First-principles data

Formula, System, Method, Remark, NQCC C_Q for Ga-71 [MHz], Asymmetry parameter η of the electric field gradient tensor
amorphous InGaZnO₄ cooled from the melt at 270 K/ps, "Ga atom (bonded to 5 O; 3.77 Å from the defect) at an O vacancy holding two H (charge 0; as two H on metals; the missing O was bonded to 3 Zn; nearest metals Zn at 1.6 Å, Zn at 2.1 Å, Zn at 2.3 Å, Zn at 3.1 Å and In at 3.7 Å)", DFT (r2SCAN), "such values missed their lab check; a learned potential made the glass; the sign means little, as η is near 1", 16.8, 0.93